First-principles data

When gaseous SbI2 is calculated with PBE0-D3(BJ), the magnitude of the dipole moment is 1.56 D, the E(HOMO) is -6.16 eV, the computed energy difference between the LUMO and the HOMO is 2.69 eV, the zero-point energy (ZPE) is 2.8 kJ/mol, the standard molar entropy at 298 K is 345 J/(mol K) and the harmonic vibrational frequency of the most intense IR band is 204 1/cm.
When gaseous Ni(CO)3(CNMe) (name: tricarbonyl(methyl isocyanide)nickel) is calculated with ωB97M-V without VV10//ωB97X-D3(BJ), the magnitude of the dipole moment is 5.57 D.
We ran ωB97M-V without VV10//ωB97X-D3(BJ) on gaseous TiClBr2 (name: dibromochlorotitanium) and found that its magnitude of the dipole moment is 0.03 D.
When an isolated neutral S–Cu atom pair (lowest electronic state found, positive if the Cu end is positive) is calculated with scalar-relativistic r²SCAN, the electric dipole moment at an internuclear distance of 1.8 Å is 3.49 D.
When gaseous [CuF]2 (name: copper monofluoride dimer) is calculated with ωB97M-V without VV10//ωB97X-D3(BJ), the magnitude of the dipole moment is 6.79 D.
We ran ωB97M-V without VV10//ωB97X-D3(BJ) on gaseous ZrFCl3 (name: trichlorofluorozirconium) and found that its magnitude of the dipole moment is 0.02 D.
When gaseous MgMe2 (name: dimethylmagnesium) is calculated with ωB97M-V without VV10//ωB97X-D3(BJ), the magnitude of the dipole moment is 0.00 D.
When gaseous [Ba(OiPr)2]2 is calculated with PBE0-D3(BJ), the magnitude of the dipole moment is 8.33 D, the E(HOMO) is -5.66 eV, the computed energy difference between the LUMO and the HOMO is 4.64 eV, the zero-point energy (ZPE) is 1015.3 kJ/mol, the standard molar entropy at 298 K is 780 J/(mol K) and the harmonic vibrational frequency of the most intense IR band is 1204 1/cm.
We ran scalar-relativistic r²SCAN on an isolated neutral Sr–Ta atom pair (lowest electronic state found, positive if the Ta end is positive) and found that its electric dipole moment at an internuclear distance of 0.35 Å is -2.23 D, its electric dipole moment at an internuclear distance of 0.4 Å is -0.26 D, its electric dipole moment at an internuclear distance of 0.45 Å is 2.20 D, its electric dipole moment at an internuclear distance of 0.5 Å is -1.60 D, its electric dipole moment at an internuclear distance of 0.6 Å is -2.35 D and its electric dipole moment at an internuclear distance of 0.7 Å is -2.03 D.
We ran ωB97M-V without VV10//ωB97X-D3(BJ) on gaseous SiHEt3 (name: triethylsilane) and found that its magnitude of the dipole moment is 0.59 D.
We ran rev-vdW-DF2 on gaseous Ga(C7H11N2)(Me)2 (C7H11N2 has SMILES CN(C)Cc1ccc[n-]1) (from the crystal with space group P21/c, 4 formula units per primitive cell, hypothetical packing copied from the Al analogue) and found that its net dipole moment is 4.58 D, its average Ga-N bond distance is 2.061 Å and its average Ga-C bond distance is 1.973 Å.
When gaseous Ta(NEt)Me3 is calculated with PBE0-D3(BJ), the magnitude of the dipole moment is 0.41 D, the E(HOMO) is -6.90 eV, the computed energy difference between the LUMO and the HOMO is 6.15 eV, the zero-point energy (ZPE) is 456.4 kJ/mol, the standard molar entropy at 298 K is 490 J/(mol K) and the harmonic vibrational frequency of the most intense IR band is 1380 1/cm.
We ran rev-vdW-DF2 on gaseous Ti2(C6H15NSi)2(NMe2)4 (C6H15NSi has SMILES CC(C)(C)[Si](C)(C)[N-2]) (from the crystal with space group P21/c, 2 formula units per primitive cell) and found that its net dipole moment is 0.00 D, its lowest harmonic frequency is 13 1/cm, its average Ti-N bond distance is 1.924 Å and its mean bridged Ti-Ti distance is 2.804 Å.
We ran ωB97X-D3(BJ) on gaseous MoO2(NHSi(NH2)3)Br and found that its permanent electric dipole moment (μ) is 6.57 D.
When gaseous AlMe2(OSiMe3) (name: dimethyl(trimethylsiloxo)aluminium) is calculated with ωB97M-V without VV10//ωB97X-D3(BJ), the magnitude of the dipole moment is 0.55 D.
We ran PBE0-D3(BJ) on gaseous Si(NMe2)3(OSiH3) and found that its magnitude of the dipole moment is 1.16 D, its E(HOMO) is -6.09 eV, its computed energy difference between the LUMO and the HOMO is 5.82 eV, its zero-point energy (ZPE) is 733.6 kJ/mol, its standard molar entropy at 298 K is 577 J/(mol K) and its harmonic vibrational frequency of the most intense IR band is 1029 1/cm.
We ran ωB97M-V without VV10//ωB97X-D3(BJ) on gaseous CuH(vtms) (name: hydrido(vinyltrimethylsilane)copper) and found that its magnitude of the dipole moment is 4.41 D.
When an isolated neutral Fe–Pb atom pair (lowest electronic state found, positive if the Pb end is positive) is calculated with scalar-relativistic r²SCAN, the electric dipole moment at an internuclear distance of 2.4 Å is -0.99 D.
When gaseous Mo(NH2NH)(OH)F4 is calculated with ωB97X-D3(BJ), the permanent electric dipole moment (μ) is 5.02 D.
When gaseous NiH2(PF3)3 is calculated with ωB97X-D3(BJ) (remark: a species has a lower, rearranged form), the permanent electric dipole moment (μ) is 0.01 D.
When gaseous [VMe4]2 is calculated with PBE0-D3(BJ) (remark: a ground state's spin is unsure), the magnitude of the dipole moment is 0.03 D, the E(HOMO) is -6.38 eV, the computed energy difference between the LUMO and the HOMO is 4.23 eV, the zero-point energy (ZPE) is 721.4 kJ/mol, the standard molar entropy at 298 K is 671 J/(mol K) and the harmonic vibrational frequency of the most intense IR band is 595 1/cm.
We ran PBE0-D3(BJ) on gaseous GeMe3(Me-amd) (Me-amd: N,N'-dimethylacetamidinato) and found that its magnitude of the dipole moment is 1.77 D, its E(HOMO) is -5.78 eV, its computed energy difference between the LUMO and the HOMO is 5.48 eV, its zero-point energy (ZPE) is 634.2 kJ/mol, its standard molar entropy at 298 K is 524 J/(mol K) and its harmonic vibrational frequency of the most intense IR band is 1708 1/cm.
When an isolated neutral Li–Ba atom pair (lowest electronic state found, positive if the Ba end is positive) is calculated with scalar-relativistic r²SCAN, the electric dipole moment at an internuclear distance of 0.35 Å is 1.76 D, the electric dipole moment at an internuclear distance of 0.4 Å is 2.09 D, the electric dipole moment at an internuclear distance of 0.45 Å is 4.26 D, the electric dipole moment at an internuclear distance of 0.5 Å is -0.12 D, the electric dipole moment at an internuclear distance of 0.6 Å is -0.69 D and the electric dipole moment at an internuclear distance of 0.7 Å is -0.05 D.
We ran PBE0-D3(BJ) on gaseous W(C6H6)(CO)3 and found that its magnitude of the dipole moment is 6.10 D, its E(HOMO) is -6.12 eV, its computed energy difference between the LUMO and the HOMO is 4.60 eV, its zero-point energy (ZPE) is 336.1 kJ/mol, its standard molar entropy at 298 K is 453 J/(mol K) and its harmonic vibrational frequency of the most intense IR band is 2025 1/cm.